Within LAK on r²SCAN geometries, an O atom (bonded to 2 In, 1 Ga and 1 Zn; 3.02 Å from the defect) at an O vacancy (charge 0; the missing O was bonded to 1 In, 1 Ga and 1 Zn; nearest metals Zn at 1.6 Å, Ga at 1.9 Å, In at 1.9 Å, Ga at 2.6 Å and Ga at 3.0 Å) in InGaZnO4 with an amorphous structure (remark: such values missed their lab check; a learned potential made the glass) is found to have a ¹⁷O QCC (C_Q) of -2.06 MHz.